[r2SCAN] tetragonal BaScGeF in No. 129: mass per unit volume = 4.494 g/cm^3, ⟨dNN⟩ = 2.703 Å, cell parameter a = 4.670 Å, avg. NN distance at the Sc site (4 neighbors) = 2.722 Å
[rVV10] Zr4C2TeSe in P-6m2: calculated VBM–CBM gap = 0.00 eV
[HSE06] monoclinic In4Sb3PS4 in No. 8, fixed In4As3PS4 cell: calculated VBM–CBM gap = 0.00 eV
[PBEsol] tetragonal SrLa2Se2F4 in No. 139 (remark: without LO-TO splitting): highest-frequency Γ mode without LO–TO splitting = 368 cm-1
[EAM (force field)] cubic TiAu3 in No. 221: longitudinal sound velocity vl (polycrystalline) = 3.402 km/s, transverse sound velocity vt of the polycrystalline aggregate = 1.277 km/s, elastic Debye temperature θD = 166.2 K
[r2SCAN] orthorhombic Cu2TiSe2Te in No. 44: cell volume per atom = 23.4 A^3/atom
[r2SCAN+rVV10] Ga3B5N6Sb2 in Pm: cell volume per atom = 13.4 A^3/atom
[AM05] delta-AuSn in P63/mmc, +1% biaxial strain in the (0001) plane: DOS near EF (about ±0.2 eV) = 0.334 states/eV per atom, mean Fermi speed = 11.64 10⁵ m/s, strain energy = 2.139 meV/atom, ⟨σ∥⟩ (tension positive) = 1.511 GPa
[HSE06] rhombohedral CdGa4Sb4Se in No. 160: calculated VBM–CBM gap = 0.77 eV
[HSE06] tetragonal calcium thioaluminate in No. 87 (remark: doubtful: it includes the strain energy of another functional's geometry): formation energy = -1.50 eV/atom
[HISS] tetragonal VCoGe2 in No. 129: cell volume per atom = 13.1 A^3/atom
[SevenNet-0 (machine-learned potential)] trigonal BaSr2Ti3O9 in No. 164: Hill-averaged shear modulus GH = 98.15 GPa, isotropic Young's modulus in the Voigt–Reuss–Hill (VRH) scheme = 245.4 GPa, C11 = 297.3 GPa, C12 = 98.51 GPa, C13 = 96.74 GPa, C33 = 296.5 GPa
[PBEsol] orthorhombic MnIrNiAl in No. 47: formation energy = -0.43 eV/atom
[PBEsol] cubic Co7In in No. 225: magnetization M = 1.30 μB per atom
[r2SCAN+D3(BJ)] Hf3S5Te in P3m1, +2.4% biaxial strain in the (0001) plane: DOS near EF (about ±0.2 eV) = 0.163 states/eV per atom, strain energy = 12.01 meV/atom, ⟨σ∥⟩ (tension positive) = 3.481 GPa
[r2SCAN+rVV10] trigonal Hf4ZrSe8Te2 in No. 156, pressurized to 8 GPa: cell volume per atom = 22.6 A^3/atom